Simulation summary

ordered Ba0.875Sr0.125Nb2O6 (Fmm2)
functional: r²SCANh
calculated band gap with spin-orbit coupling: 3.42 eV
density: 5.55 g/cm³
energy above competing phases: 39 meV/atom

L12 Mn3Ge(110) slab
functional: r2SCAN
work function: 4.01 eV